First-principles data

| formula | symmetry | case | theory | remark | result | experimental value |
|---|---|---|---|---|---|---|
| hexagonal lithium iodide | - | under biaxial strain of -2.25% in the (0001) plane | GGA-PBEsol | - | orientationally averaged effective hole mass (harmonic average) 0.880 mₑ; E(ε) − E(0) 2.434 meV/atom; half-trace of the in-plane stress tensor (compression negative) -0.561 GPa | - |
| Ba2SnTiO6 | Fm-3m, #225 | under biaxial strain of +2% in the (001) plane | PET-OMat-S+D3(BJ) (machine-learned potential) | - | E(ε) − E(0) 9.329 meV/atom; half-trace of the in-plane stress tensor (compression negative) 5.326 GPa | - |
| FePtMnNi | Pmmm | - | r²SCAN | doubtful: it includes the strain energy of another functional's geometry | formation energy -0.31 eV per atom | - |
| β-trilithium nitride | - | under biaxial strain of +2.25% in the (10-10) plane | HSE06@PBE | - | theoretical Eg 2.26 eV | unstrained Li3N (P6/mmm): band gap 2.2 eV (300 K) |
| PdNiBi2 | P-3m1, #164 | - | GGA-PBE | - | electronic density of states near the Fermi level (within about 0.2 eV) 0.607 states/eV per atom; mean Fermi speed 6.434 10⁵ m/s | - |
| GaAl3O6 | R3 | -0.75% biaxial strain in the (11-20) plane | GGA-PBEsol | - | E(ε) − E(0) 1.627 meV/atom; half-trace of the in-plane stress tensor (compression negative) -3.622 GPa | - |
| SnSi2CGe2 | P3m1, #156 | +2% biaxial (0001) strain at constant perpendicular cell length | r²SCAN | - | average nearest-neighbor distance ⟨dNN⟩ 2.217 Å; shortest Ge–X distance (X in the first shell) 2.384 Å; largest Ge–ligand distance in the first coordination shell 2.663 Å | - |
| In3ScAl2N6 | P31m, #157 | - | r²SCAN | - | formation energy -0.84 eV per atom | - |
| Pt4B3 | C2/c, #15 | - | GGA-PBE | doubtful: it includes the strain energy of another functional's geometry | formation energy -0.02 eV per atom | - |
| Al2NP | R3m, #160 | under biaxial strain of +1.5% in the (0001) plane | GGA-PBEsol | without LO-TO splitting | ω_max(Γ) 640 cm-1 | - |
| CTe3Se | Cm | - | rev-vdW-DF2 | - | average of the 2 shortest interatomic distances from the Se site 2.809 Å | - |
| InAl2PAs2 | Imm2 | +2.4% biaxial strain in the (010) plane, other dimensions held | GLLB-SC | - | theoretical direct band gap 1.986 eV | - |
| Cs2Pb2Cl3Br3 | Cm, #8 | under biaxial strain of +0.8% in the (100) plane | DFT-LDA | - | lattice parameter a 8.012 Å; lattice constant b 8.015 Å; c-axis length 11.42 Å; density 4.648 g/cm^3; average nearest-neighbor distance ⟨dNN⟩ 2.988 Å; shortest Cl–X distance (X in the first shell) 2.778 Å | - |
| In2GaAlP4 | R3m | +1.2% uniaxial strain along [11-20] | PET-MAD-S 1.6+D3(BJ) (machine-learned potential) | - | mean atomic volume 22.8 Å^3/atom | - |
| GaVS4 | Cmmm, #65 | - | GGA-PBE | doubtful | electronic density of states near the Fermi level (within about 0.2 eV) 0.389 states/eV per atom | - |
| In2B3N5 | C2 | - | DFT-LDA | doubtful: it relaxed to a cell whose proportions differ from the given one's by over 8% | orientationally averaged effective hole mass (harmonic average) 1.216 mₑ | - |